DFT results

With LAK on r²SCAN geometries, we obtain for a Ga atom (neighbours O at 1.83, 1.85 and 1.89 Å; nearest metal Ga at 3.10 Å; 2.04 Å from the defect) with the most spin in its sphere at an O vacancy (charge +1; the missing O was bonded to 1 In and 3 Ga; nearest metals Ga at 2.0 Å, Ga at 2.3 Å, Ga at 2.4 Å, In at 2.5 Å and Ga at 3.7 Å) in amorphous InGaZnO4 (remark: not checked against measurements; a learned potential made the glass; it may ionize in a larger cell; the isotropic part lacks core polarization; this form is never the stable one in HSE06) an a_iso for ⁶⁹Ga of 2467 MHz, a principal hyperfine parameter Aii(⁶⁹Ga), smallest by absolute value of 2397 MHz, a principal ⁶⁹Ga HFCC (middle in magnitude) of 2398 MHz and a principal ⁶⁹Ga hyperfine coupling constant of largest magnitude of 2606 MHz.